Formula  Symmetry  System  Method  Remark  Result
Sb2SnSe5  P1  -  HSE06+D3  -  mean atomic volume 34.8 Å³/atom
(11-20) Ni3PtCo surface  R3m  7.7 Å slab  LDA  -  mean density of states in a window of roughly ±0.2 eV centred on E_F 1.571 states/eV per atom; spin polarisation near the Fermi level -71.51 %; maximum spin magnetic moment on a single atom 1.915 Bohr magnetons
Ti3ZrHfN5  I4mm  neutral titanium on the hafnium site, supercell size: 50 atoms, reference: pure elements  PBEsol  -  formation energy -0.08 eV
InAlCdO4  Imma  -  PBEsol  -  electron effective mass 0.22 m₀
Zn8Mg12SrBa  P-6m2  -  r²SCAN+SOC  -  ΔH_mix relative to BaMg6Zn4 (P-6m2) and SrMg6Zn4 (P-6m2) -0.228 meV atom⁻¹
Ca2Pt2Ge  Fdd2  neutral Pt vacancy, 30-atom cell  PBEsol  -  mean density of states in a window of roughly ±0.4 eV centred on E_F 0.411 states/eV per atom
Mo7Nb9  Pm-3m  niobium-site vanadium (next to 7 Mo and 1 Nb), substitution level 1/18  PBEsol  -  mean density of states in a window of roughly ±0.4 eV centred on E_F 0.755 states/eV per atom
Pt8Nb3Ta  Immm  -  PBEsol  -  bulk modulus 267 GPa
PdPtSi2S6  Cm  -  r²SCAN+rVV10  -  mean interatomic distance between palladium and its 4 nearest neighbouring atoms 2.336 angstrom; mean interatomic distance between platinum and its 4 nearest neighbouring atoms 2.321 angstrom
BiCsSe2  R-3m  bismuth-site lead, substitution level 1/7  HSE06  -  unit-cell parameter a 4.342 angstrom; length of lattice vector c 25.12 angstrom; average distance from the dopant site to its 6 nearest neighbors 2.988 angstrom; atomic volume change ΔΩ/Ω_0 0.201 %
Bi2Y8Te3S3  C2/m  -  r2SCAN  -  mean density of states in a window of roughly ±0.4 eV centred on E_F 0.396 states/eV per atom; ΔH_mix relative to Y4BiTe3 (Cmmm) and Y4BiS3 (Cmmm) 64.96 meV atom⁻¹
(100) Al4InP2As3 surface  Imm2  4.0 Å slab  MS2  -  EA 3.45 eV
CdSiSb2  I-42d  -  HSE06  -  enthalpy of formation 0.00 eV/atom
MgCd2HgS4  P3m1  neutral Mg vacancy, 32-atom cell, from the pure elements  rSCAN  doubtful: it includes the strain energy of another functional's geometry  formation energy 6.16 eV
Rh2Ni2Cu3  C2/m  -  PBEsol  -  mean density of states in a window of roughly ±0.4 eV centred on E_F 1.036 states/eV per atom; spin polarisation near the Fermi level -31.11 %; maximum spin magnetic moment on a single atom 0.741 Bohr magnetons
RhNi4  I4/mmm  (110) surface, 5.4 Å film  PBEsol  -  computed E_g 0.00 eV